First-principles data

Q: What does DFT-r2SCAN give for C9H5N3S (P-1)?
A: The r²SCAN energy gap without spin-orbit interaction is 2.50 eV.

Q: What does DFT-r2SCAN give for C16H18Cl2N4 (P-1)?
A: The r²SCAN energy gap without spin-orbit interaction is 3.14 eV.

Q: What does DFT-r2SCAN give for strontium stannate (SrSnO3) (Imma)?
A: The r²SCAN energy gap without spin-orbit interaction is 2.56 eV.
Experiment gives SrSnO3 (Pnma) an optical gap of 3.88 eV (298 K, direct allowed transition, undoped, UV-visible absorption).

Q: What does DFT-r2SCAN give for GaBiSeO6 (P-31c)?
A: The r²SCAN energy gap without spin-orbit interaction is 2.24 eV.

Q: What does DFT-r2SCAN give for the cadmium cobalt selenide CdCo2Se4 (Fd-3m)?
A: The r²SCAN energy gap without spin-orbit interaction is 0.46 eV.

Task: estimate the DFT-r2SCAN result for the rubidium silver chloride RbAgCl2 (Cmcm).
Answer: r²SCAN energy gap without spin-orbit interaction 2.68 eV

Q: What does DFT-r2SCAN give for YInBr4 (C2/m)?
A: The r²SCAN energy gap without spin-orbit interaction is 2.37 eV.

Task: estimate the DFT-r2SCAN result for Na3O2H (Ima2).
Answer: r²SCAN energy gap without spin-orbit interaction 1.86 eV

Q: What does DFT-r2SCAN give for AuCs4I2Cl (P2/m)?
A: The r²SCAN energy gap without spin-orbit interaction is 3.70 eV.

Task: estimate the DFT-r2SCAN result for the rubidium potassium indium bromide RbK2In3Br6 (C2/m).
Answer: r²SCAN energy gap without spin-orbit interaction 2.92 eV

Task: estimate the DFT-r2SCAN result for BaFrSbS4 (P2_1/m).
Answer: r²SCAN energy gap without spin-orbit interaction 2.44 eV

Q: What does DFT-r2SCAN give for C9H14N2O2 (P-1)?
A: The r²SCAN energy gap without spin-orbit interaction is 4.69 eV.

Q: What does DFT-r2SCAN give for Sc2Te3 (Fdd2)?
A: The r²SCAN energy gap without spin-orbit interaction is 0.61 eV.

Task: estimate the DFT-r2SCAN result for Ac2MgZrO6 (P21/c).
Answer: r²SCAN energy gap without spin-orbit interaction 5.10 eV

Q: What does DFT-r2SCAN give for LiSGaF (GaSrLiF6) (P-31c)?
A: The r²SCAN energy gap without spin-orbit interaction is 7.50 eV.

Q: What does DFT-r2SCAN give for the potassium barium bismuth hydride K2BaBiH (P4/mmm)?
A: The r²SCAN energy gap without spin-orbit interaction is 0.78 eV.